GGA-PBEsol gives K$_{2}$ClI [P4/mmm] (external pressure of 1 GPa) a volume per atom of 30.2 Å³/atom.
CHGNet 0.3.0+D3(BJ) (machine-learned potential) gives HZO (HfZrO$_{4}$) [P2$_{1}$/m] a volume per atom of 11.3 Å³/atom.